DFT results

Crystal, Symmetry, Functional, E_form [eV/atom]
orthorhombic Mg5Sn2, Ibam, r2SCAN, -0.1
AuH3SI3, Pc, r²SCAN+rVV10, -0.1
orthorhombic Ni5Si, Cmmm, r2SCAN, -0.3
tetragonal Nb6FeRh, I4/mmm, r2SCAN, -0.1
tetragonal MgPt6Bi, P4/mmm, r2SCAN, -0.4
rhombohedral Sc3Co7Ni2, R-3m, r2SCAN, -0.2
orthorhombic Y2Ir2Ag, Immm, r2SCAN, -0.7
Rh2Se2BrCl, Cm, r²SCAN+rVV10, -0.7